DFT results

Crystal  System  Method  Remark  Result
c-boron nitride  Mo at an interstitial site (Mo_i)  HSE06  a lower state may be missing; this method missed its lab check  highest stable charge 3 e; lowest stable charge -2 e
tetragonal (P42/nmc) ZrO2 with Ga on 6.25% of the cation sites and Ta on 6.25% of the cation sites  stress-free, one quasi-random Zr28Ga2Ta2O64 cell  r2SCAN+rVV10  -  mean Bader charge of Ga 2.00 e; mean Bader charge of Zr 2.70 e; mean Bader charge of Ta 3.04 e; mean Bader charge of O -1.34 e
the Σ3 (771)/(113)[1-10] asymmetric tilt grain boundary in diamond-cubic Ge  -  r2SCAN  not checked against measurements; a lower structure may exist  grain boundary energy 0.348 J/m²; excess volume per area 0.05 Å
the aqueous cleavage of the Si-Si bond of SiH2(OH)-Si(SiH3)(GeH3)2 (a cluster model of SiGe) by HF2⁻  3 further explicit waters, etchant at 1 mol/L, associative path  PBE0-D3(BJ)/SMD//B3LYP-D4  this method missed its lab check  Gibbs energy of the reactant complex relative to the separated reactants (25 °C) 18.1 kJ/mol; Gibbs energy of the first transition state relative to the separated reactants (Si-F forms and 2 H transfers, 25 °C) 52.5 kJ/mol; Gibbs energy of the first intermediate relative to the separated reactants (adduct, 25 °C) 35.6 kJ/mol; Gibbs energy of the second transition state relative to the separated reactants (Si-Si breaks, 25 °C) 41.9 kJ/mol; Gibbs energy of the second intermediate relative to the separated reactants (with the bond broken and a new group on the center, 25 °C) 26.1 kJ/mol; Gibbs energy of the third transition state relative to the separated reactants (H transfer, 25 °C) 38.3 kJ/mol